DFT results

At the PBEsol level, the band of the bend of CH bonded to two O (mixed with the antisymmetric O-C stretch of CH bonded to two O; the higher in wavenumber of 2 such; one mode per cell) at the reacting site after the step O-Ru(C5H5)* + HCOOH → O-Ru(O2CH)* + CpH (earlier: RuCp2 binds at O-H and loses Cp as CpH) on α-cristobalite SiO$_2$(101) surface with 4.9 single silanol groups per nm² (1.6 nm² cell) (remark: not checked against measurements; the product may have lower forms) shows an IR intensity per cell with the field normal to the surface of 1.3 km/mol.